Simulation summary

Se substituting for P (Se(P)) in half-Heusler LiMgP (1 in 16) was studied in r2SCAN, where its lattice constant a equals 5.986 angstrom, its average bond length at the dopant site (8 nearest neighbors) equals 2.728 angstrom and its lattice volume change on a per-atom basis equals 0.463 %.

Au3Cd2 (space group C2/m) was studied in PBEsol, where its lattice constant a equals 9.127 angstrom, its lattice constant b equals 4.149 angstrom, its unit-cell parameter c equals 6.478 angstrom, its calculated density equals 15.14 g/cm3, its average nearest-neighbour interatomic distance equals 2.876 angstrom and its lattice parameter β (conventional cell) equals 133.2 °.

Within PBE, Bi substituting for Ge (Bi(Ge)) (site 2 of 7) in ordered Si0.5Ge0.5 (space group #8) (1 in 21) is found to have a lattice constant a of 6.922 angstrom, a lattice constant b of 3.984 angstrom, a unit-cell parameter c of 22.94 angstrom, an average bond length at the dopant site (4 nearest neighbors) of 2.703 angstrom and a lattice volume change on a per-atom basis of 1.758 %.

Within PBEsol, IrPd2 (space group #65) is found to have a lattice constant a of 3.854 angstrom, a lattice constant b of 11.59 angstrom, a unit-cell parameter c of 3.850 angstrom, a calculated density of 15.64 g/cm3, an average nearest-neighbour interatomic distance of 2.684 angstrom and a shortest interatomic distance of 2.645 angstrom.

ordered Hf0.75Ti0.25O2 (space group #121) was studied in PBE, where its lattice constant a equals 5.050 angstrom and its unit-cell parameter c equals 10.52 angstrom.

Within LDA, GeSiN2O (space group #9) is found to have a lattice constant a of 9.097 angstrom, a lattice constant b of 5.617 angstrom, a unit-cell parameter c of 4.964 angstrom, a calculated density of 3.790 g/cm3, an average nearest-neighbour interatomic distance of 1.690 angstrom and a lattice parameter β (conventional cell) of 90.73 °.

Within PBEsol, AuCuAl4 (space group #97) is found to have a lattice constant a of 6.150 angstrom and a unit-cell parameter c of 5.035 angstrom.

Within PBEsol, Ba substituting for K (Ba(K)) (14-fold site) in K3Au3Sb2 (space group #166) (1 in 12) is found to have a lattice constant a of 6.143 angstrom, a unit-cell parameter c of 21.61 angstrom, an average bond length at the dopant site (14 nearest neighbors) of 3.640 angstrom and a lattice volume change on a per-atom basis of -0.626 %.